First-principles data

Calculations on Au4AgIn [C2/m, no. 12] (-0.8% uniaxial strain along [001]) with r²SCAN yield a d_max from Ag to its first coordination shell of 3.039 Å and an average strain perpendicular to the loading direction of 0.354 %.

Calculations on AcAg2BS4 [I222, no. 23] (-3.6% uniaxial strain along [100]) with r²SCAN yield a d_max from Ag to its first coordination shell of 2.556 Å and an average strain perpendicular to the loading direction of 1.383 %.

With HSE06, we obtain for K2Ag2ThS4 [C2/m, no. 12] (+1.6% uniaxial strain along [100]) a d_max from Ag to its first coordination shell of 2.943 Å and an average strain perpendicular to the loading direction of -0.327 %.

With HSE06+D3, we obtain for AgHS [Aem2] (+1.5% biaxial strain in the (100) plane) a d_max from Ag to its first coordination shell of 2.371 Å and a lattice strain Δd/d0 of the (100) planes of -2.251 %.

With r²SCAN, we obtain for NiPdAg2O4 [P2/m] (-1% biaxial strain in the (001) plane) a d_max from Ag to its first coordination shell of 2.172 Å and a lattice strain Δd/d0 of the (001) planes of 1.016 %.

Calculations on CsRbAgSb [Ama2] (+1.5% biaxial strain in the (001) plane) with r²SCAN yield a d_max from Ag to its first coordination shell of 2.708 Å and a lattice strain Δd/d0 of the (001) planes of -0.676 %.

With r²SCAN, we obtain for AgMnInTe3 [P1] (-3% biaxial strain in the (100) plane) a d_max from Ag to its first coordination shell of 2.796 Å and a lattice strain Δd/d0 of the (100) planes of 3.610 %.

Calculations on NaY2AgSe4 [P2/m] (at 4 GPa) with r²SCAN yield a d_max from Ag to its first coordination shell of 2.885 Å and a relative change in volume ΔV/V0 of -6.519 %.

With r²SCAN, we obtain for Ag4Al3 [Immm, no. 71] a d_max from Ag to its first coordination shell of 2.976 Å.

Calculations on La2Ag2O5 [C2/m] (at 4 GPa) with r²SCAN yield a d_max from Ag to its first coordination shell of 2.114 Å and a relative change in volume ΔV/V0 of -3.791 %.

With r²SCAN, we obtain for orthorhombic AgCNS (-3% biaxial strain in the (001) plane) a d_max from Ag to its first coordination shell of 2.196 Å.

With r²SCAN, we obtain for CaAg2 [Imma] (-3% biaxial strain in the (010) plane) a d_max from Ag to its first coordination shell of 3.383 Å and a lattice strain Δd/d0 of the (010) planes of 2.828 %.

Calculations on Y3Au3Ag3Al2Ga [Imm2, no. 44] (+1.2% uniaxial strain along [001]) with PBEsol yield a d_max from Ag to its first coordination shell of 3.678 Å and an average strain perpendicular to the loading direction of -0.505 %.

Calculations on Ag2CdSiS4 [Pmn2_1, no. 31] (+1.6% biaxial strain in the (010) plane) with HSE06 yield a d_max from Ag to its first coordination shell of 2.604 Å and a lattice strain Δd/d0 of the (010) planes of -1.716 %.

Calculations on Au3Ag2 [C2/m, no. 12] (+1.2% biaxial strain in the (001) plane) with r²SCAN yield a d_max from Ag to its first coordination shell of 2.946 Å and a lattice strain Δd/d0 of the (001) planes of -1.708 %.

With r²SCAN, we obtain for Cs4AgI3 [Cmmm, no. 65] a d_max from Ag to its first coordination shell of 3.860 Å.

With r²SCAN+D3(BJ), we obtain for AgAuS [P21/m] (+1% biaxial strain in the (100) plane) a d_max from Ag to its first coordination shell of 2.520 Å and a lattice strain Δd/d0 of the (100) planes of -1.485 %.

With HSE06, we obtain for KAgZn3O4 [Cm] (+2.4% biaxial strain in the (010) plane) a d_max from Ag to its first coordination shell of 2.347 Å and a lattice strain Δd/d0 of the (010) planes of -1.879 %.

Calculations on Ag2HgGeSe3Te [Cm, no. 8] (at 2 GPa) with r²SCAN yield a d_max from Ag to its first coordination shell of 2.800 Å and a relative change in volume ΔV/V0 of -4.953 %.

Calculations on CaAg4P2 [Cmmm, no. 65] (+0.8% biaxial strain in the (001) plane) with r²SCAN yield a d_max from Ag to its first coordination shell of 2.924 Å and a lattice strain Δd/d0 of the (001) planes of -0.855 %.

With HSE06+D3, we obtain for AgBS2 [C2/c, no. 15] (-2% biaxial strain in the (001) plane) a d_max from Ag to its first coordination shell of 2.397 Å and a lattice strain Δd/d0 of the (001) planes of 1.802 %.

Calculations on KNaAg2C4N4 [P2/m, no. 10] (at 8 GPa) with PBEsol yield a d_max from Ag to its first coordination shell of 2.005 Å and a relative change in volume ΔV/V0 of -30.73 %.

Calculations on Ag2O3 [Fdd2, no. 43] (-3% biaxial strain in the (100) plane) with HSE06 yield a d_max from Ag to its first coordination shell of 2.039 Å and a lattice strain Δd/d0 of the (100) planes of 1.935 %.

Calculations on Pd5Ag3 [Cmmm] (+1.6% uniaxial strain along [010]) with r²SCAN yield a d_max from Ag to its first coordination shell of 2.860 Å and an average strain perpendicular to the loading direction of -0.625 %.

Calculations on MgAg2Al2 [C2/m, no. 12] (at 1.5 GPa) with r²SCAN yield a d_max from Ag to its first coordination shell of 3.020 Å and a relative change in volume ΔV/V0 of -1.776 %.